Computed values

Crystal & Space group & Case & expt. & Functional & Result \\
\hline
rubidium lithium hafnium fluoride (RbLiHfF$_6$) & P312 & - & - & DD-r2SCANH+SOC & computed minimum vertical band gap 13.45 eV \\
RbHI$_2$ & I4/mcm & using the CsHI$_2$ cell parameters & - & sX-LDA & computed minimum vertical band gap 4.186 eV \\
titanium osmium telluride (TiOsTe) & F-43m & using the TiFeTe cell parameters & - & hybrid DFT (HSE06) & computed minimum vertical band gap 2.293 eV \\
Al4N3P & Pm & - & - & LDA (VWN) & computed minimum vertical band gap 0.553 eV \\
yttrium indium sulfide (YInS$_3$) & Cmc2$_1$ & using the ScInS$_3$ cell parameters & - & HSE06+D3(BJ) & computed minimum vertical band gap 2.789 eV \\
cubic AlAs & - & under biaxial strain of +1.5% in the (110) plane & unstrained AlAs (F-43m): smallest direct gap 3.0 eV (approximate) & DFT (LDA) & computed minimum vertical band gap 1.658 eV \\
Sn$_2$GeSSe$_5$ & P3m1 & +3.6% [11-20]/[1-100] shear strain & - & MS0 & computed minimum vertical band gap 0.578 eV \\
NaBaLaBr6 & P3 & - & - & GW (G0W0@r2SCAN) & computed minimum vertical band gap 6.443 eV \\
LiAgGa2S4 & I-42m & -1.2% biaxial strain in the (001) plane & - & HISS & computed minimum vertical band gap 3.272 eV; strain energy E$_s$ 1.858 meV per atom; direction-averaged in-plane stress σ$_{ip}$ (positive for tension) -1.239 GPa \\
Pb$_7$Se$_4$Te$_3$ & R3m & - & - & SCAN+rVV10 & computed minimum vertical band gap 0.660 eV \\
tetragonal PbTiO$_3$ & P4mm & under biaxial strain of -1% in the (110) plane & - & hybrid DFT (HSE06) & computed minimum vertical band gap 3.980 eV \\
Ca$_2$NCl & P6$_3$/mmc & - & - & DFT (r2SCAN) & computed minimum vertical band gap 2.821 eV \\
KScZr2O6 & Imm2 & - & - & DFT (r2SCAN) & computed minimum vertical band gap 4.292 eV \\
NaH$_3$N$_3$C$_3$O$_3$Cl & R3m & under biaxial strain of -0.75% in the (0001) plane & - & GW (G0W0@HSE06) & computed minimum vertical band gap 9.005 eV \\
LiNbO3-type ZnSnO$_3$ & - & uniaxially strained by +2.25% along [0001], zero transverse strain & unstrained ZnSnO3 (R3c): band gap 3.4 eV & hybrid DFT (HSE06) & computed minimum vertical band gap 2.928 eV \\
potassium magnesium copper sulfide (KMgCuS$_2$) & P2/c & at p = 1.5 GPa & - & DFT (r2SCAN) & computed minimum vertical band gap 2.571 eV \\